| Compound | System | Method | Remark | Result |
|---|---|---|---|---|
| splitting of adsorbed O2 into 2 adsorbed oxygen atoms on the rhodium (111) surface carrying 1.3 cyclopentadienyl groups per square nanometer | surface cell area 1.57 nm² | RPBE//rev-vdW-DF2 | any barrier to entering the layer is left out | transition-state energy relative to the gas-phase reactant -0.87 eV |
| scandium-doped Hf0.5Zr0.5O2, monoclinic P21/c polymorph, 6.25% cation-site substitution, 1.56% of O sites vacant as compensation | film constrained in plane to the (001) net of the polar phase, biaxially strained by 0%, own lowest-energy orientation, alloy modeled by one Hf15Zr15Sc2O63 SQS | LDA | not checked against measurements | orientationally averaged static dielectric constant, clamped cell 18.1; strain-clamped static relative permittivity normal to the film, longest cell axis out of plane and unique twofold axis in plane 15.3; direction-averaged optical permittivity 5.12; smallest principal static relative permittivity, strain-clamped 15.1; second-largest principal static permittivity at constant strain 19.2; largest principal static dielectric constant at fixed strain 20.0 |
| the gas-phase ion-pair formation e⁻ + MoOI2 → MoI2⁺ + O⁻ + e⁻ | - | B2GP-PLYP-D3(BJ)//ωB97X-D3(BJ) | not checked against measurements | thermochemical threshold Eth(0 K) 13.43 eV |
| aqueous-phase Si–H scission of SiF3-H by HF | plus 3 explicit H2O, etchant conc. 1 M, proceeding associatively | LC-ωPBE-D3(BJ)/SMD//B3LYP-D4 | this method missed its lab check; in ωB97M-V/SMD it lies below a neighboring minimum, so is no barrier from that side | free energy of TS1 with respect to the isolated reactants at 25 °C (Si–F formation with 2 H transfers) 28.3 kJ mol⁻¹ |
| clean (0001) facet of Ru | (cyclopentadienyl)tris(dimethylamido)hafnium adsorbed on a full inhibitor layer of trichloro(propyl)silane (bound by Si(nPr)Cl3 → SiC3H7Cl* + 2 Cl*; 1.3 per nm²), less one molecule per cell,, in-plane cell area 1.57 nm², pressure of the gas 10 Pa | transition-state theory on rev-vdW-DF2//r²SCAN+rVV10 | not checked against measurements; the inhibitors move aside, over an unknown barrier; with estimated vibrations | log10 of the equilibrium site occupancy (fraction of sites) by the intact molecule at 250 °C, neglecting reactions 0.0 |
| lanthanum-doped HfO2, monoclinic P21/c polymorph, 6.25% cation-site substitution, 1.56% of O sites vacant as compensation | film constrained in plane to the (001) net of the polar phase, biaxially strained by +1%, own lowest-energy orientation, alloy modeled by one Hf30La2O63 SQS | LDA | not checked against measurements | theoretical band gap (counting any defect levels) 3.57 eV |
| alpha-bismuth telluride | point defect Cu_i | HSE06 + a hydrogenic model with r²SCAN's band mass | a lower state may be missing; spin-orbit coupling matters here, and is left out; less sure for a partly filled d or f shell; this method missed its lab check | (+1/0) donor level above the valence band 0.83 eV; (+1/0) donor level below the conduction band 0.00 eV |
| (111) facet of NiSi, Ni/Si-terminated, with adsorbed CN | surface cell area 1.16 nm² | r²SCAN+rVV10//rev-vdW-DF2 | not checked against measurements; the surface itself rearranges | mean formation energy per adsorbate at 8.6 per nm², referenced to CH4(g), NH3(g) and H2(g) 2.93 eV; mean formation energy per adsorbate at 10.4 per nm², referenced to CH4(g), NH3(g) and H2(g) 3.20 eV |